## ordered ScSe$_{0.8}$S$_{0.2}$ in No. 87, substitutional Cl on the Se site, substituted fraction x = 1/12
HSE06 results
energy of substitution: 1.37 eV

## BiTaLi$_6$O$_8$ in No. 42
r²SCAN results
theoretical bandgap: 2.62 eV

## AlFe$_2$Ta in No. 123, neutral Ta-on-Al antisite, supercell of 32 atoms
OFR2 results
remark: doubtful: the moment doesn't fit the electron count, so bands are partly filled on this k-mesh
cell spin magnetic moment: 1.545 μB
max. atomic spin moment m$_s$: 0.170 μB

## PdZrSi in No. 62, substitutional Sn on the Pd site, substituted fraction x = 1/8
r²SCAN+rVV10 results
energy of substitution: 2.64 eV

## rhombohedral BiBa$_2$SbO$_6$, substitutional Zn on the Bi site, substituted fraction x = 1/4
TM results
remark: doubtful
cell spin magnetic moment: 0.408 μB
max. atomic spin moment m$_s$: 0.025 μB

## NiSrSi in No. 129, neutral Ni self-interstitial, pure-element reservoirs, 24-atom supercell
HSE06 results
remark: doubtful: it includes the strain energy of another functional's geometry
defect formation enthalpy ΔH$_f$: 0.38 eV

## CrSbS$_3$ in No. 62, (001) facet, film thickness 6.3 Å
r²SCAN results
surface energy γ: 0.16 J m-2

## AgPdLa$_2$Ge$_2$ in No. 187
r²SCAN results
cell volume per atom: 23.8 Å3/atom